## Y3ScSi3 in Pnma
r²SCAN results
density ρ: 4.22 g/cm3
ΔE vs. competing phases: 40 meV/atom
cohesive energy E_c: 5.16 eV per atom
total DOS at the Fermi energy: 0.74 per eV per atom

## trigonal LuOsPd in P3, no. 143
r²SCAN results
density ρ: 14.32 g/cm3
ΔE vs. competing phases: 213 meV/atom
cohesive energy E_c: 5.98 eV per atom
total DOS at the Fermi energy: 0.57 per eV per atom

## Bi3NiO6 in P-1
r2SCAN+U+rVV10 results
site magnetic moment (max.): 1.68 Bohr magnetons
magnetisation μ_0M: 0.00 T
energy change from FM to the most stable non-FM ordering: -2 meV per magnetic atom

## tetragonal FeRuPd2Al4 in P4/mmm, no. 123
r²SCAN results
bulk modulus B: 172 GPa